compound, space group, case, functional, result, measured
WTiV2O8, Pm, -, DFT (PBEsol), lattice parameter along the a axis 4.636 Å; cell length b 2.875 Å; c lattice constant 9.289 Å; density ρ 6.192 g/cm³; mean NN distance 1.909 Å; lattice parameter β (conventional cell) 90.93 °, -
BaSr2Ti3O9, P-3m1, -, DFT (PBE), lattice parameter along the a axis 5.609 Å; c lattice constant 6.864 Å, -
Sn3SiGeC3, R3m, -, DFT (PBE), lattice parameter along the a axis 7.269 Å; c lattice constant 9.170 Å; density ρ 5.852 g/cm³; mean NN distance 2.112 Å; shortest interatomic contact 1.967 Å, -
Zn2GaAl3O8, R-3m, "Cu substituting for Zn, 1 in 4", DFT (PBEsol), lattice parameter along the a axis 5.738 Å; c lattice constant 14.29 Å; average nearest-neighbor distance at the 4-coordinate dopant site 1.962 Å; volume change per atom -0.084 %, -
rubidium bromide (RbBr), Immm, "calcium on the rubidium site (Ca(Rb)), under +3% of biaxial strain in the (110) plane, 1 in 16", DFT (PBE), lattice parameter along the a axis 4.834 Å; cell length b 5.112 Å; c lattice constant 7.229 Å; average nearest-neighbor distance at the 6-coordinate dopant site 3.003 Å; volume change per atom -0.259 %, -
InCu3O2, R-3m, -, DFT (PBEsol), lattice parameter along the a axis 5.743 Å; c lattice constant 9.731 Å, -
Nb4AlC3 MAX phase, -, "silicon on the aluminum site (Si(Al)), 16.7% Si", DFT (PBE), lattice parameter along the a axis 3.150 Å; c lattice constant 24.10 Å; average nearest-neighbor distance at the 12-coordinate dopant site 2.989 Å; volume change per atom -0.512 %, -
ordered W0.375Mo0.625, C2/m, -, DFT (PBEsol), lattice parameter along the a axis 10.43 Å; cell length b 8.882 Å; c lattice constant 2.716 Å, -
mattagamite (cobalt ditelluride), -, "nickel on the cobalt site (Ni(Co)), 25% Ni", DFT (PBE), lattice parameter along the a axis 5.355 Å; c lattice constant 3.934 Å; average nearest-neighbor distance at the 6-coordinate dopant site 2.629 Å; volume change per atom 1.147 %, -
molybdenum(IV) telluride (MoTe2), -, two-dimensional crystal, DFT (PBEsol), lattice parameter along the a axis 3.484 Å; thickness t measured between outermost atomic centres 3.604 Å, -
bcc elemental iron, Im-3m, "substitutional zinc impurity (Zn(Fe)), 6.25% Zn", r2SCAN meta-GGA, lattice parameter along the a axis 2.868 Å; average nearest-neighbor distance at the 8-coordinate dopant site 2.503 Å; volume change per atom 0.774 %, -
B20 ruthenium monosilicide, -, -, DFT (PBE), lattice parameter along the a axis 4.739 Å; density ρ 8.058 g/cm³; mean NN distance 2.400 Å; shortest interatomic contact 2.400 Å, "a = 4.703 Å (FeSi type), density 8.25 g/cm³ (FeSi type)"
aluminium nitride (AlN), -, -, DFT (PBEsol), lattice parameter along the a axis 3.114 Å; c lattice constant 4.984 Å, "a = 3.11, c = 4.98 Å (2H)"
ordered W0.5Mo0.5Si2, Cmmm, -, DFT (PBEsol), lattice parameter along the a axis 4.522 Å; cell length b 7.822 Å; c lattice constant 4.524 Å; density ρ 8.139 g/cm³; mean NN distance 2.591 Å; shortest interatomic contact 2.583 Å, -
Hf4WC5, R-3m, "tantalum on the hafnium site (Ta(Hf)) (site 1 of 2), 1 in 12", DFT (PBEsol), lattice parameter along the a axis 3.208 Å; c lattice constant 39.31 Å; average nearest-neighbor distance at the 6-coordinate dopant site 2.246 Å; volume change per atom -0.595 %, -
tantalum(IV) carbide (TaC), P6_3mc, -, r2SCAN meta-GGA, lattice parameter along the a axis 3.413 Å; c lattice constant 11.07 Å, -
Y4P2S3, P-6m2, -, DFT-LDA, lattice parameter along the a axis 8.061 Å; c lattice constant 3.729 Å; density ρ 4.066 g/cm³; mean NN distance 2.673 Å; average distance between P and its 6 nearest neighbours 2.982 Å, -
Ta2NbN3, Amm2, "chlorine on the nitrogen site (Cl(N)) (next to 2 Nb and 4 Ta), 1 in 15", r2SCAN meta-GGA, lattice parameter along the a axis 2.912 Å; cell length b 2.971 Å; c lattice constant 15.46 Å; average nearest-neighbor distance at the 6-coordinate dopant site 2.360 Å; volume change per atom 2.882 %, -
CuPt-ordered InP0.5As0.5, -, "tin on the indium site (Sn(In)) (next to 1 As and 3 P), 1 in 14", DFT (PBEsol), lattice parameter along the a axis 4.235 Å; c lattice constant 20.91 Å; average nearest-neighbor distance at the 4-coordinate dopant site 2.606 Å; volume change per atom 0.979 %, -
zirconium(IV) oxide (ZrO2), Ccce, "niobium on the zirconium site (Nb(Zr)), under +2% of biaxial strain in the (110) plane, 1 in 8", DFT (PBEsol), lattice parameter along the a axis 4.989 Å; cell length b 5.174 Å; c lattice constant 5.280 Å; average nearest-neighbor distance at the 4-coordinate dopant site 2.005 Å; volume change per atom -0.404 %, -
Li5GaN2Te, P4/mmm, -, DFT (PBEsol), lattice parameter along the a axis 4.325 Å; c lattice constant 7.425 Å, -
Heusler TiCo2Sn, -, "indium on the tin site (In(Sn)), 1 in 8", r2SCAN meta-GGA, lattice parameter along the a axis 6.058 Å; average nearest-neighbor distance at the 8-coordinate dopant site 2.640 Å; volume change per atom -0.058 %, -
silver thioaluminate (AgAlS2), P3m1, "phosphorus on the sulfur site (P(S)) (6-fold site), 5.56% P", DFT (PBEsol), lattice parameter along the a axis 3.498 Å; c lattice constant 6.787 Å; average nearest-neighbor distance at the 6-coordinate dopant site 2.472 Å; volume change per atom 0.405 %, -
Ga3InSb4, Cm, "Cd substituting for In, 1 in 4", DFT (PBE), lattice parameter along the a axis 16.62 Å; cell length b 4.408 Å; c lattice constant 7.752 Å; average nearest-neighbor distance at the 4-coordinate dopant site 2.789 Å; volume change per atom -0.455 %, -